DFT results

When Hf2Ru3Sn (space group P4/mmm) is calculated with r²SCAN, the tin 5p occupation number per atom is 2.6 and the band center ε_5p − E_F of occupied Sn states is -4.80 eV. When GaNH2 (space group P3m1) is calculated with r²SCAN+rVV10, the hydrogen 1s occupation number per atom is 0.8 and the mean energy of the filled hydrogen 1s states measured from the valence band edge is -2.60 eV. When Co8In (space group I4/mmm) is calculated with r²SCAN, the cobalt 3d occupation number per atom is 7.8, the band center ε_3d − E_F of occupied Co states is -2.77 eV, the indium 5s occupation number per atom is 1.3, the band center ε_5s − E_F of occupied In states is -7.12 eV, the indium 5p occupation number per atom is 2.8 and the band center ε_5p − E_F of occupied In states is -4.16 eV. When SrScO(AsO4) (space group C2/c) is calculated with r²SCAN, the oxygen 2p occupation number per atom is 5.0 and the mean energy of the filled oxygen 2p states measured from the valence band edge is -2.71 eV. When K2TiO2S (space group C2/c) is calculated with r²SCAN, the potassium 3p occupation number per atom is 6.0, the mean energy of the filled potassium 3p states measured from the valence band edge is -12.81 eV, the titanium 3d occupation number per atom is 2.2, the mean energy of the filled titanium 3d states measured from the valence band edge is -2.90 eV, the oxygen 2p occupation number per atom is 5.0 and the mean energy of the filled oxygen 2p states measured from the valence band edge is -2.55 eV. When Ca2Pt4Ge3As (space group P-4m2) is calculated with r²SCAN, the platinum 5d occupation number per atom is 9.0, the band center ε_5d − E_F of occupied Pt states is -3.93 eV, the germanium 4s occupation number per atom is 1.6, the band center ε_4s − E_F of occupied Ge states is -9.22 eV, the germanium 4p occupation number per atom is 3.0 and the band center ε_4p − E_F of occupied Ge states is -3.98 eV. We ran r²SCAN+U on SrLaFeTiO6 (space group F-43m) and found that its titanium 3d occupation number per atom is 1.9, its mean energy of the filled titanium 3d states measured from the valence band edge is -3.51 eV, its oxygen 2p occupation number per atom is 5.1 and its mean energy of the filled oxygen 2p states measured from the valence band edge is -2.45 eV. When Sr3Au6Ge2Si (space group P-3m1) is calculated with r²SCAN, the silicon 3p occupation number per atom is 3.5 and the band center ε_3p − E_F of occupied Si states is -4.18 eV. When KTeO2Br (space group P2_1/m) is calculated with r²SCAN, the potassium 3p occupation number per atom is 6.0, the mean energy of the filled potassium 3p states measured from the valence band edge is -11.74 eV, the tellurium 5s occupation number per atom is 1.4, the mean energy of the filled tellurium 5s states measured from the valence band edge is -8.81 eV, the tellurium 5p occupation number per atom is 1.9 and the mean energy of the filled tellurium 5p states measured from the valence band edge is -4.48 eV. When SrAg2O4 (space group I4_1/a) is calculated with r²SCAN, the silver 4d occupation number per atom is 9.0, the mean energy of the filled silver 4d states measured from the valence band edge is -4.01 eV, the oxygen 2p occupation number per atom is 5.0 and the mean energy of the filled oxygen 2p states measured from the valence band edge is -2.03 eV. We ran r²SCAN+rVV10 on Sr2LaGaSe5 (space group Cmc2_1) and found that its lanthanum 5d occupation number per atom is 1.8, its lanthanum 4f occupation number per atom is 0.2, its mean energy of the filled lanthanum 4f states measured from the valence band edge is -0.94 eV, its gallium 4s occupation number per atom is 1.0, its mean energy of the filled gallium 4s states measured from the valence band edge is -6.83 eV and its gallium 4p occupation number per atom is 1.8. When K4TlF5 (space group Immm) is calculated with r²SCAN, the fluorine 2p occupation number per atom is 5.8 and the mean energy of the filled fluorine 2p states measured from the valence band edge is -2.43 eV. We ran r²SCAN on BaTeF6 (space group Fdd2) and found that its barium 5p occupation number per atom is 6.0, its mean energy of the filled barium 5p states measured from the valence band edge is -8.82 eV, its tellurium 5s occupation number per atom is 1.6, its mean energy of the filled tellurium 5s states measured from the valence band edge is -7.38 eV, its tellurium 5p occupation number per atom is 1.5 and its mean energy of the filled tellurium 5p states measured from the valence band edge is -4.47 eV. When Cs3Cr2O8H (space group C2/c) is calculated with r²SCAN, the cesium 5p occupation number per atom is 5.9, the mean energy of the filled cesium 5p states measured from the valence band edge is -5.67 eV, the chromium 3d occupation number per atom is 3.9, the mean energy of the filled chromium 3d states measured from the valence band edge is -3.08 eV, the oxygen 2p occupation number per atom is 4.8 and the mean energy of the filled oxygen 2p states measured from the valence band edge is -1.63 eV. When BeSiAsP (space group I212121) is calculated with r²SCAN, the silicon 3p occupation number per atom is 2.4, the arsenic 4s occupation number per atom is 1.4, the mean energy of the filled arsenic 4s states measured from the valence band edge is -11.11 eV, the arsenic 4p occupation number per atom is 3.6, the mean energy of the filled arsenic 4p states measured from the valence band edge is -3.13 eV and the phosphorus 3p occupation number per atom is 3.7. When Au2RhIn (space group P4/mmm) is calculated with r²SCAN, the indium 5p occupation number per atom is 2.1 and the band center ε_5p − E_F of occupied In states is -4.36 eV.